Calculated properties

Within DD-RSH-CAM with spin-orbit coupling, AsNbO₅ (P4/n) is found to have a theoretical Eg of 6.33 eV.